DFT results

- trigonal KAgRuCl6 (#149), He_i[0] defect, 27-atom cell, from the pure elements: MACE-MPA-0 (machine-learned potential) defect formation enthalpy ΔHf -0.04 eV